Simulation summary

ML molybdenum ditelluride supported on yttrium(0001) by r²SCAN+rVV10 -> rigid work of separation 1.76 J/m^2, interface distance d 2.65 angstrom, work function Φ of the contact 3.32 eV, vacuum level shift on adding the 2D layer 1.06 eV
ML antimony telluride supported on magnesium(0001) by r²SCAN+rVV10 -> rigid work of separation 0.767 J/m^2, interface distance d 2.53 angstrom, work function Φ of the contact 3.83 eV, vacuum level shift on adding the 2D layer 0.359 eV